Calculated properties

DFT-r2SCAN predicts that NiPtCuGa [Pmmm, no. 47] has a resistivity ρ at 300 K of 12 uOhm cm.

DFT-r2SCAN predicts that ScPtIn [P-62m, no. 189] has a resistivity ρ at 300 K of 51 uOhm cm.

DFT-r2SCAN predicts that HfZr3C4 [Pm-3m, no. 221] has a resistivity ρ at 300 K of 18 uOhm cm.

PBEsol+SOC predicts that α-Ta2C [P-3m1] has a resistivity ρ at 300 K of 28 uOhm cm. Experiment gives Ta2C (P-3m1) a resistivity of 49 μΩ cm (293 K).

DFT-r2SCAN gives ZrNb2C2 [Immm, no. 71] a resistivity ρ at 300 K of 18 uOhm cm.

DFT-r2SCAN gives Ho2NiSn6 [Cmmm, no. 65] a resistivity ρ at 300 K of 18 uOhm cm.

PBEsol+SOC predicts that BaZnIn2Sn [I4mm, no. 107] has a resistivity ρ at 300 K of 30 uOhm cm.

DFT-r2SCAN predicts that PdAs2 [Pa-3, no. 205] has a resistivity ρ at 300 K of 25 uOhm cm.

DFT-r2SCAN gives CaCu5-type NdPt5 a resistivity ρ at 300 K of 22 uOhm cm.

DFT-r2SCAN gives 1T-NiTe2 a resistivity ρ at 300 K of 26 uOhm cm.

DFT-r2SCAN predicts that Ti3GeN [Cmcm, no. 63] has a resistivity ρ at 300 K of 31 uOhm cm.

DFT-r2SCAN predicts that MgGa [I41/a, no. 88] has a resistivity ρ at 300 K of 23 uOhm cm.